First-principles data

AlHCl2 on W(110)
functional: rev-vdW-DF2
remark: this method missed its lab check on binding energies
free energy of adsorption with harmonic vibrational contributions at 200 °C and 10 Pa: -1.68 eV
free energy of adsorption with harmonic vibrational contributions at 300 °C and 10 Pa: -1.43 eV
free energy of adsorption with harmonic vibrational contributions at 400 °C and 10 Pa: -1.17 eV

gaseous PdF3, name: palladium trifluoride
functional: CCSD(T)//ωB97X-D3(BJ)
remark: not checked against measurements; a ground state's spin is unsure
adiabatic ionization potential: 12.33 eV